DFT results

compound & case & method & remark & electric quadrupole coupling constant C_Q of the O-17 nucleus [MHz] \\
\hline
amorphous InGaZnO$_{4}$ & O atom (bonded to 1 Ga and 2 Zn; 3.16 Å from the defect) at interstitial H (charge +1; as a hydroxyl; nearest metals Ga at 2.4 Å, Zn at 2.6 Å, Ga at 2.6 Å, Ga at 3.1 Å and Zn at 3.1 Å) & HSE06 on r2SCAN geometries & such values missed their lab check; a learned potential made the glass & 4.87 \\